First-principles data

formula & symmetry & functional & result \\
\hline
Y3MgAl8 & R3m & r2SCAN & real part of the dielectric constant at a wavelength of 633 nm -0.91; imaginary relative permittivity (2nk) at 633 nm 35 \\
TlHCl4 & C2/c & r2SCAN+rVV10 & hole density-of-states effective mass 6.1 mₑ; 300 K effective density of valence-band states NV 3.7e+20 per cm³; energy offset between the first and second valence bands 0.00 eV \\
Pr5Rh4Sn10 & P4/mbm & r2SCAN & Pr 5d PDOS at EF (states/eV/Pr atom) 0.63; Rh 4d PDOS at EF (states/eV/Rh atom) 0.49; Sn 5s PDOS at EF (states/eV/Sn atom) 0.038; Sn 5p PDOS at EF (states/eV/Sn atom) 0.28 \\
MgRuP & Pnma & r2SCAN & average QTAIM charge of Mg 1.64 e; average QTAIM charge of Ru -0.65 e; average QTAIM charge of P -0.98 e \\